DFT results

PET-OMat-S (machine-learned potential) predicts that the (11-20) face of hexagonal titanium nitride [P-6m2, hexagonal] (thickness t = 10.1 Å) has a specific surface energy of 2.14 J/m2.
revPBE gives the (11-20) face of rhombohedral Sc2CSe [R-3m, rhombohedral] (thickness t = 5.3 Å) a VBM depth below vacuum of 3.27 eV.
PW91 gives orthorhombic ordered Zr0.5Ti0.5W6 [Cmmm, orthorhombic] an electronic DOS in a window of about ±0.4 eV centered on the Fermi energy of 0.595 states/eV per atom.
rev-vdW-DF2 predicts that a 2D slab of tetragonal ZnPtO2 [P4/nmm, tetragonal] (2L) (remark: doubtful) has a direction-averaged hole mass mh (harmonic mean) of 1.385 m₀.